When MgBe2P2 (P-3m1, #164) is calculated with r²SCAN, the cell volume per atom is 14.3 A^3/atom.
We ran r²SCAN on Y2Hf2N3 (C2/m) and found that its ρ is 9.03 g cm⁻³, its E_hull (compound itself excluded from the hull) is 45 meV per atom, its cohesive energy E_c is 6.72 eV/atom and its total density of states (TDOS) at E_F is 0.29 per eV per atom.
When the (111) surface of MnFeB3 (Cmcm) is calculated with r²SCAN, the surface formation energy is 1.99 J/m².
When bismuth disulfide (C2/m, #12) is calculated with rev-vdW-DF2, the formation enthalpy is -0.35 eV/atom.
We ran r²SCAN on the (0001) surface of RbIrS2 (R-3m, #166) and found that its surface formation energy is 0.52 J/m².
We ran r²SCAN on the (11-3) surface of NdMg2FeO6 (Pc, #7) (remark: may be polar) and found that its surface formation energy is 1.36 J/m².
We ran r2SCAN+rVV10 on chondrodite (Mg5Si2O8F2) and found that its formation enthalpy is -3.27 eV/atom.
We ran r²SCAN on cubic SrNbO3 and found that its G is 90 GPa and its Young's modulus E is 234 GPa.
We ran r²SCAN on the (023) surface of Ti4BN2 (Cmcm, #63) and found that its electron work function is 3.61 eV.
When Li3Fe(BO3)2 (P21/c) is calculated with r2SCAN+U, the ρ is 2.96 g cm⁻³ and the E_hull (compound itself excluded from the hull) is 10 meV per atom.
When Ta3NbV4O20 (Pm, #6) is calculated with GW (G0W0@HSE06), the computed band gap is 4.15 eV.
We ran HSE on Na3Ca3AlAs4 (P63mc, #186) and found that its formation enthalpy is -0.97 eV/atom.